Computed values

Compound & Space group & System & measured & Method & Result \\
\hline
Co2Ag2In3Al3 & Pm & - & - & GGA-PBEsol & cell parameter a 5.280 angstrom; b-axis lattice constant 4.174 angstrom; c-axis length 7.866 angstrom; density ρ 7.270 g/cm3; average nearest-neighbor distance 2.506 angstrom; β angle of the conventional unit cell 90.11 degrees \\
rhombohedral GaFeO₃ & #148 & [11̄00] axis strained uniaxially by -1.5% & unstrained GaFeO3 (phase not stated): density 5.53 g/cm³ (Ga(2-x)Fe(x)O3 with x about 1, orthorhombic) & GGA-PBEsol & cell parameter a 4.981 angstrom; c-axis length 13.60 angstrom; density ρ 5.856 g/cm3; average nearest-neighbor distance 1.925 angstrom; min. Ga–1NN distance 1.929 angstrom; maximum distance from Ga to its first-shell neighbors 2.076 angstrom \\
trigonal HfSnS₄ & #164 & at p = 1 GPa & - & PBE+D3(BJ) & atomic volume 21.4 A^3/atom \\
K2NbBiO6 & Fm-3m & - & - & MACE-MPA-0 (machine-learned potential) & lowest optical-branch frequency at the BZ center (negative for an imaginary mode) 86.14 cm⁻¹ \\